First-principles data

α-cristobalite SiO2(101) surface with 2.4 OSi(CH3)3 and 2.4 OH groups per nm², surface Si atom (bonded to O and 2 C, and to O of the adsorbate; 1.2 Å below the adsorbate-free surface's top heavy atom) beside reacted tBuCOOH (turned into C6H13O2 (with CH3 from the slab, on Si)), coverage 0.61 per nm² by r²SCAN ΔSCF on r²SCAN+rVV10 geometries (remark: its lab check passed, but had no case like this; one of several forms of this termination; other products may be lower) -> Si 2p3/2 core-electron binding energy (CEBE) from the adsorbate-free substrate's vacuum level on a scale anchored to one measured line 106.52 eV, binding energy offset of the silicon 2p3/2 photoemission peak from the substrate's own peak -1.32 eV, initial-state Si 2p3/2 chemical shift referenced to the substrate signal -1.10 eV, ΔBE_final(Si 2p3/2) vs. substrate peak -0.22 eV